First-principles data

r2SCAN run on SiC (F-43m, cubic), Si-site Ga at a perfect (undissociated) screw dislocation, Burgers vector 1/2⟨110⟩, line along ⟨110⟩, core structure: glide set, reconstructed with a double period, one defect per 12.3 Å of line (remark: not checked against measurements) finished: charge transition level ε(+1/0) at the dislocation core, relative to the bulk VBM = 0.60 eV, charge transition level ε(0/-1) at the dislocation core, relative to the bulk VBM = 0.74 eV, charge transition level ε(0/-1) in the bulk, relative to the VBM = 0.17 eV
r2SCAN run on Si (Fd-3m, cubic), Si-site Ir at a perfect (undissociated) screw dislocation, Burgers vector 1/2⟨110⟩, line along ⟨110⟩, core structure: glide set, reconstructed with a double period, one defect per 15.4 Å of line (remark: not checked against measurements) finished: charge transition level ε(+1/0) in the bulk, relative to the VBM = 0.45 eV, charge transition level ε(0/-1) in the bulk, relative to the VBM = 0.76 eV
r2SCAN run on GaAs (F-43m, cubic), Ga substituting for As at the Ga-core 60° perfect dislocation, Burgers vector 1/2⟨110⟩, line along ⟨110⟩, glide plane (111), core structure: glide set, with a 5/7 ring and a single period, one defect per 16.0 Å of line (remark: not checked against measurements; includes the potential of a charged line, which depends on the cell) finished: charge transition level ε(0/-2) at the dislocation core, relative to the bulk VBM = 0.35 eV